Computed values

crystal; symmetry; system; method; remark; result
Ca1 Pd2 Si2; I4/mmm, no. 139; -; RPBE; −1.12 eV on another face; adsorption energy of S by RPBE -1.827 eV
Al1 C2 Hf1 Ta2; P63/mmc, no. 194; -; DFT (r2SCAN); -; bulk modulus 216 GPa
Sb3 Se6 Tb1; P21/m, no. 11; start: r²SCAN; G₀W₀@r²SCAN; 4f levels left out; "least direct gap by G0W0 from r2SCAN 1.19 eV; excess of the least direct gap over the band gap by G0W0 from r2SCAN 0.05 eV"
Cl4 Rb2 Te1; P4/mmm, no. 123; neutral tellurium-site vacancy (VTe); r²SCAN+rVV10; -; change of the net moment by a vacancy 0.00 μB
As1 Te2; C2/m, no. 12; -; the single-layer tool (HSE06, on r²SCAN+D4's structure); -; band gap of a free layer in HSE06 0.94 eV
rock salt tin arsenide; -; (100) surface plane; r²SCAN+rVV10; -; work function 4.3 eV
Ag1 Al2 Cu1 O4; P-6m2, no. 187; (21-30) surface plane; DFT (r2SCAN); -; surface energy 1.4 J/m²
Li4Hf3S8; R-3m; -; r²SCAN+rVV10; -; bulk modulus 58 GPa
Pd16B3; C2/c; -; DFT (r2SCAN); -; "shear modulus 44 GPa; Young's modulus 122 GPa"
kesterite Cu2BeSnSe4; -; carbon interstitial (C_i); the study of a defect (r²SCAN, against HSE06's band edges); -; "defect's formation energy in mid-gap, under the growth that favours it 4.21 eV; interstitial's formation energy in mid-gap, from its element 4.21 eV"
Cu3 Na1 Sb2; P-3m1, no. 164; -; DFT (r2SCAN); -; volume 20 Å³ per atom
Ca1 Y3; P-6m2, no. 187; (0001) surface plane; DFT (r2SCAN); -; adsorption energy of H by r2SCAN -1.08 eV